Compound	System	Theory	Remark	Result
WCl$_{6}$(a) → WCl$_{5}$(a) + Cl(a) on Si-terminated t-WSi$_{2}$(112) predosed to a coverage of 7.2 H atoms/nm²	slab cell with a surface area of 1.24 nm²	rev-vdW-DF2	this method missed its lab check on clean surfaces' barriers; the layer rearranges into a higher form than its reference, and a lower one may exist; any barrier to entering the layer is left out; no saddle, and the path may rise further	E$_{max}$ of the proposed path vs. gas-phase reactant -1.71 eV
α-cristobalite SiO2(101) with 4.9 single silanols per nm²	band of the Si-O stretch of OH bonded to Al and Si (one mode per cell) at the reacting site before the step Al-O-H* + HfCl4 → Al-O-HfCl3* + HCl (earlier: AlMe3 monomer binds at O-H and loses Me as CH4, then H2O replaces the grafted group's Me with OH, releasing CH4 (twice)), 1.6 nm² cell	PBEsol	not checked against measurements; less sure, as it couples to atoms that were held	out-of-plane IR intensity per cell 13 km/mol
monoclinic zirconium dioxide	C on the O site paired with Ge on the Zr site (C$_\text{O}$–Ge$_\text{Zr}$), defect charge +2, O site with CN = 3, C1 point symmetry	r²SCAN	-	average C–O bond length over 2 bonds to the defect C 1.281 angstrom; total spin magnetic moment 0 μB
aluminum nitride (AlN)	Li on the Al site paired with Mg on the Al site (Li$_\text{Al}$–Mg$_\text{Al}$), charge 0, spin 3/2, about Cs symmetry, nucleus: N with 3 Al at 1.86 to 1.87 Å and 1 Li at 2.03 Å, 3.08 Å from the atom with the most spin	HSE06	-	¹⁴N isotropic hyperfine coupling constant 5.72 MHz; axial part b of the ¹⁴N hyperfine interaction (A∥ = a$_{iso}$ + 2b) 2.48 MHz; e²Qq/h (¹⁴N) 0.80 MHz; asymmetry parameter η 0.04; spin-up minus spin-down electron count in the atom's Voronoi cell 0.196 electrons; s-orbital spin population in the atom's PAW sphere 0.009 electrons